DFT results

Calculations on AuSbTe4 in C2/m with r2SCAN+rVV10 yield an elastic constant (C11) of 60.7 GPa, an elastic constant (C12) of 35.7 GPa, an elastic constant (C13) of 9.2 GPa, an elastic constant (C22) of 91.1 GPa, an elastic constant (C23) of 17.3 GPa and an elastic constant (C33) of 38.1 GPa.
With DFT-r2SCAN, we obtain for orthorhombic Y2InB2 in Cmmm, No. 65 an elastic constant (C11) of 243 GPa, an elastic constant (C12) of 42.4 GPa, an elastic constant (C13) of 25.4 GPa, an elastic constant (C22) of 102 GPa, an elastic constant (C23) of 60.5 GPa and an elastic constant (C33) of 153 GPa.
With DFT-r2SCAN, we obtain for tetragonal MgAl2S4 in I-4, No. 82 an elastic constant (C11) of 64.4 GPa, an elastic constant (C12) of 29.1 GPa, an elastic constant (C13) of 38.1 GPa, an elastic constant (C33) of 61.8 GPa, an elastic constant (C44) of 37.3 GPa and an elastic constant (C66) of 31.3 GPa.
With r2SCAN+U, we obtain for triclinic Mn2NbV3O12 in P1, No. 1 an elastic constant (C44) of 46.3 GPa, an elastic constant (C55) of 57.7 GPa, an elastic constant (C66) of 51.3 GPa, an elastic constant (C14) of -5.2 GPa, an elastic constant (C15) of 15.8 GPa and an elastic constant (C16) of 1.6 GPa.
With r2SCAN+rVV10, we obtain for monoclinic ordered Sr0.5Ca1.5Pd in C2/m, No. 12 an elastic constant (C44) of 20.4 GPa, an elastic constant (C55) of 15.7 GPa, an elastic constant (C66) of 13.6 GPa, an elastic constant (C15) of -0.5 GPa, an elastic constant (C25) of -2.8 GPa and an elastic constant (C35) of -4.4 GPa.
With r2SCAN+rVV10, we obtain for Ce(SO4)2·4H2O in Fddd an elastic constant (C11) of 49.9 GPa, an elastic constant (C12) of 44.8 GPa, an elastic constant (C13) of 29.1 GPa, an elastic constant (C22) of 171 GPa, an elastic constant (C23) of 59.6 GPa and an elastic constant (C33) of 109 GPa.
Calculations on orthorhombic ZrMoMn in Imma, No. 74 with DFT-r2SCAN yield an elastic constant (C11) of 306 GPa, an elastic constant (C12) of 93.1 GPa, an elastic constant (C13) of 112 GPa, an elastic constant (C22) of 248 GPa, an elastic constant (C23) of 85.1 GPa and an elastic constant (C33) of 224 GPa.
With r2SCAN+rVV10, we obtain for monoclinic BiAlCl6 in P2_1/c, No. 14 an elastic constant (C44) of 7.4 GPa, an elastic constant (C55) of 8.5 GPa, an elastic constant (C66) of 9.5 GPa, an elastic constant (C15) of 6.2 GPa, an elastic constant (C25) of 4.9 GPa and an elastic constant (C35) of 4.5 GPa.
Calculations on Nb5Si4 in P63/mcm with DFT-r2SCAN yield an elastic constant (C11) of 329 GPa, an elastic constant (C12) of 143 GPa, an elastic constant (C13) of 117 GPa, an elastic constant (C33) of 343 GPa and an elastic constant (C44) of 109 GPa.
Calculations on monoclinic Y2PtGe2 in C2/m, No. 12 with DFT-r2SCAN yield an elastic constant (C44) of 62.1 GPa, an elastic constant (C55) of 46.6 GPa, an elastic constant (C66) of 58.8 GPa, an elastic constant (C15) of -0.2 GPa, an elastic constant (C25) of 11.6 GPa and an elastic constant (C35) of 17.7 GPa.
With DFT-r2SCAN, we obtain for Mn3S4 in P-1 an elastic constant (C24) of 6.5 GPa, an elastic constant (C25) of 3.3 GPa, an elastic constant (C26) of -11.8 GPa, an elastic constant (C34) of -1.9 GPa, an elastic constant (C35) of 3.7 GPa and an elastic constant (C36) of -5.5 GPa.
With DFT-r2SCAN, we obtain for monoclinic BaMg3Au in P2_1/m, No. 11 an elastic constant (C44) of 11.9 GPa, an elastic constant (C55) of 19.2 GPa, an elastic constant (C66) of 8.6 GPa, an elastic constant (C15) of 0.0 GPa, an elastic constant (C25) of -6.0 GPa and an elastic constant (C35) of 1.7 GPa.